Computed values

When Sr₂Ag₄SnSb₃ [P-4m2] is calculated with r²SCAN+rVV10, the minimum silver–antimony bond distance d_min is 2.68 Å, the minimum silver–tin bond distance d_min is 2.85 Å and the minimum strontium–antimony bond distance d_min is 3.48 Å.
We ran r2SCAN meta-GGA on MgRhPt₆ [P4/mmm] and found that its closest Pt–Pt contact distance is 2.75 Å, its minimum magnesium–platinum bond distance d_min is 2.77 Å and its minimum rhodium–platinum bond distance d_min is 2.77 Å.
We ran r2SCAN meta-GGA on Cu₃Zn₄Ga [Pmma] and found that its minimum copper–zinc bond distance d_min is 2.59 Å, its closest Zn–Zn contact distance is 2.59 Å and its minimum copper–gallium bond distance d_min is 2.61 Å.
When Rb₃LiPu₂O₉ [P-3m1] is calculated with r2SCAN meta-GGA, the minimum plutonium–oxygen bond distance d_min is 1.92 Å, the minimum lithium–oxygen bond distance d_min is 2.35 Å and the minimum rubidium–oxygen bond distance d_min is 2.98 Å.
We ran r2SCAN meta-GGA on Ac₃Os₂O₁₀ [C2/m] and found that its minimum osmium–oxygen bond distance d_min is 1.91 Å and its minimum actinium–oxygen bond distance d_min is 2.47 Å.
We ran r²SCAN+rVV10 on K₃Ce₃InS₈ [R-3m] and found that its minimum indium–sulfur bond distance d_min is 2.69 Å, its minimum cerium–sulfur bond distance d_min is 2.81 Å and its minimum potassium–sulfur bond distance d_min is 3.19 Å.
When Pd₈AgGa₂ [C2/m] is calculated with r2SCAN meta-GGA, the minimum palladium–gallium bond distance d_min is 2.55 Å, the closest Pd–Pd contact distance is 2.70 Å and the minimum palladium–silver bond distance d_min is 2.80 Å.
We ran r2SCAN meta-GGA on ZrNi8 [I4/mmm] and found that its closest Ni–Ni contact distance is 2.42 Å and its minimum zirconium–nickel bond distance d_min is 2.59 Å.
We ran r2SCAN meta-GGA on YRh₂Sb₂ [P4/nmm] and found that its minimum rhodium–antimony bond distance d_min is 2.53 Å and its minimum yttrium–antimony bond distance d_min is 3.31 Å.
When AuInGa4 [C2/m] is calculated with r2SCAN meta-GGA, the closest Ga–Ga contact distance is 2.60 Å, the minimum gold–gallium bond distance d_min is 2.69 Å and the minimum gold–indium bond distance d_min is 2.87 Å.
We ran r2SCAN meta-GGA on Sc₂Mn₄Zn₃C₃ [C2/c] and found that its minimum manganese–carbon bond distance d_min is 1.95 Å, its minimum scandium–carbon bond distance d_min is 2.27 Å and its closest Zn–Zn contact distance is 2.58 Å.
When Rb₂ZnSnBr₆ [R-3] is calculated with r²SCAN+rVV10, the minimum zinc–bromine bond distance d_min is 2.61 Å, the minimum tin–bromine bond distance d_min is 2.91 Å and the minimum rubidium–bromine bond distance d_min is 3.45 Å.
When rock-salt CsI is calculated with r²SCAN+rVV10, the minimum cesium–iodine bond distance d_min is 3.84 Å.
When Ba₄SrMg₅ [P4/mmm] is calculated with r2SCAN meta-GGA, the minimum strontium–magnesium bond distance d_min is 3.63 Å and the minimum barium–magnesium bond distance d_min is 3.78 Å.
We ran r²SCAN+U+rVV10 on Na6Mn3Cl14 [P3] and found that its minimum manganese–chlorine bond distance d_min is 2.30 Å and its minimum sodium–chlorine bond distance d_min is 2.68 Å.
When Ag₃Zn₁₂Ga [P4/mmm] is calculated with r2SCAN meta-GGA, the minimum silver–zinc bond distance d_min is 2.75 Å, the minimum zinc–gallium bond distance d_min is 2.75 Å and the closest Zn–Zn contact distance is 2.75 Å.
When Sr₅Cr₃O₁₂Cl [P6₃] is calculated with r²SCAN+U, the minimum chromium–oxygen bond distance d_min is 1.69 Å, the minimum strontium–oxygen bond distance d_min is 2.45 Å and the minimum strontium–chlorine bond distance d_min is 3.11 Å.
We ran r2SCAN meta-GGA on Li₂PtSi₃ [P6₃/mmc] and found that its closest Si–Si contact distance is 2.38 Å, its minimum platinum–silicon bond distance d_min is 2.49 Å and its minimum lithium–silicon bond distance d_min is 2.82 Å.
We ran r²SCAN+rVV10 on Ba4AsS2Br [P2/m] and found that its minimum barium–sulfur bond distance d_min is 3.16 Å, its minimum barium–arsenic bond distance d_min is 3.24 Å and its minimum barium–bromine bond distance d_min is 3.34 Å.
When Y₃Bi₂As [I4/mmm] is calculated with r²SCAN+rVV10, the minimum yttrium–arsenic bond distance d_min is 2.88 Å and the minimum yttrium–bismuth bond distance d_min is 3.08 Å.
When RuIr₂Zn [P4/mmm] is calculated with r2SCAN meta-GGA, the minimum ruthenium–iridium bond distance d_min is 2.66 Å and the minimum iridium–zinc bond distance d_min is 2.69 Å.
When Mo₂NiPt [Pmmn] is calculated with r2SCAN meta-GGA, the closest Mo–Mo contact distance is 2.66 Å and the minimum nickel–platinum bond distance d_min is 2.66 Å.
When Rb₂Er₂PaTe₆ [C2/m] is calculated with r²SCAN+rVV10, the minimum erbium–tellurium bond distance d_min is 3.05 Å, the minimum protactinium–tellurium bond distance d_min is 3.09 Å and the minimum rubidium–tellurium bond distance d_min is 3.62 Å.
We ran r²SCAN+U on Na₅Fe₂(CO₃)₂(PO₄)₂ [Pm] and found that its minimum carbon–oxygen bond distance d_min is 1.24 Å, its minimum phosphorus–oxygen bond distance d_min is 1.52 Å, its minimum iron–oxygen bond distance d_min is 1.97 Å and its minimum sodium–oxygen bond distance d_min is 2.23 Å.
When Nb₂Ga₃Al₃ [P-4m2] is calculated with r2SCAN meta-GGA, the minimum gallium–aluminum bond distance d_min is 2.69 Å, the closest Ga–Ga contact distance is 2.69 Å and the minimum niobium–aluminum bond distance d_min is 2.69 Å.
We ran r2SCAN meta-GGA on Y₂AgGe₂ [P4/mbm] and found that its closest Ge–Ge contact distance is 2.52 Å, its minimum silver–germanium bond distance d_min is 2.82 Å and its minimum yttrium–germanium bond distance d_min is 2.92 Å.
We ran r2SCAN meta-GGA on Sc2ZrRh4Zn [R-3m] and found that its minimum scandium–rhodium bond distance d_min is 2.63 Å, its minimum zirconium–rhodium bond distance d_min is 2.70 Å and its minimum rhodium–zinc bond distance d_min is 2.75 Å.
When Sc₃Ni₈Pt [R3m] is calculated with r2SCAN meta-GGA, the closest Ni–Ni contact distance is 2.37 Å, the minimum scandium–nickel bond distance d_min is 2.69 Å and the minimum nickel–platinum bond distance d_min is 2.74 Å.
We ran r2SCAN meta-GGA on La₄MgGa [Pm] and found that its closest La–La contact distance is 3.18 Å, its minimum lanthanum–gallium bond distance d_min is 3.23 Å and its minimum lanthanum–magnesium bond distance d_min is 3.46 Å.
When Y₅Ga₂Te [I4/mcm] is calculated with r2SCAN meta-GGA, the closest Ga–Ga contact distance is 2.81 Å, the minimum yttrium–gallium bond distance d_min is 3.04 Å and the minimum yttrium–tellurium bond distance d_min is 3.27 Å.
We ran r2SCAN meta-GGA on Zr₂CoPdZn [P2₁/m] and found that its minimum cobalt–zinc bond distance d_min is 2.43 Å, its minimum zirconium–cobalt bond distance d_min is 2.61 Å and its minimum palladium–zinc bond distance d_min is 2.64 Å.
We ran r2SCAN meta-GGA on NiCu₂Zn₆ [P-3m1] and found that its minimum nickel–zinc bond distance d_min is 2.46 Å, its minimum copper–zinc bond distance d_min is 2.48 Å and its closest Zn–Zn contact distance is 2.53 Å.